DFT results

According to PBEsol, rock-salt NbC has an electronic DOS in a window of about ±0.4 eV centered on the Fermi energy of 0.363 states/eV per atom. At the rVV10 level, monoclinic ZrSnS₃Se [Cm] shows an electronic DOS in a window of about ±0.4 eV centered on the Fermi energy of 0.261 states/eV per atom. At the r2SCAN level, As substituting for P (next to 3 Ru and 6 Zr) in ZrRuP [P31m] (1 in 9) (remark: doubtful: the average over energy may be far from the value at the Fermi level itself, and can even change the other way) shows an electronic DOS in a window of about ±0.4 eV centered on the Fermi energy of 0.482 states/eV per atom. At the HSE12s level, a Cd_Ge center in A15 V₃Ge [Pm-3n] (1 in 8) shows an electronic DOS in a window of about ±0.4 eV centered on the Fermi energy of 0.783 states/eV per atom. At the HSE12s level, tetragonal MgLa₂CoC [P4/mmm] shows an electronic DOS in a window of about ±0.4 eV centered on the Fermi energy of 0.544 states/eV per atom. At the HSE06 level, a neutral N vacancy in Zr2N2Te [P-3m1] (30-atom cell) shows an electronic DOS in a window of about ±0.4 eV centered on the Fermi energy of 0.151 states/eV per atom. According to r2SCAN, a Zr_Ta center (next to 5 Al, 7 Cu, 3 Ta and 1 W) in monoclinic Ta₃WCu₄Al₄ [Cm] (16.7% Zr) (remark: doubtful: the average over energy may be far from the value at the Fermi level itself, and can even change the other way) has an electronic DOS in a window of about ±0.4 eV centered on the Fermi energy of 0.476 states/eV per atom. At the LDA level, a Ga_Si center in tetragonal YRh₄Si₂ [P4₂/mnm] (1 in 8) shows an electronic DOS in a window of about ±0.4 eV centered on the Fermi energy of 0.690 states/eV per atom. According to PBEsol, orthorhombic MgNiIn [Pnma] has an electronic DOS in a window of about ±0.4 eV centered on the Fermi energy of 0.483 states/eV per atom. According to HSE06, a Cu_Al center (11-fold site) in delta-Pd₂Al₃ (11.1% Cu) has an electronic DOS in a window of about ±0.4 eV centered on the Fermi energy of 0.260 states/eV per atom. According to optPBE-vdW, a neutral P_Cu center in tetragonal ScCu₄P₂ [P4₂/mnm] (28-atom cell) has an electronic DOS in a window of about ±0.4 eV centered on the Fermi energy of 0.260 states/eV per atom. According to WC, trigonal MoVSe₂Te₂ [P3m1] has an electronic DOS in a window of about ±0.4 eV centered on the Fermi energy of 0.308 states/eV per atom, a spin polarization near the Fermi level of -24.28 % and a maximum site-projected spin moment of 0.805 Bohr magnetons.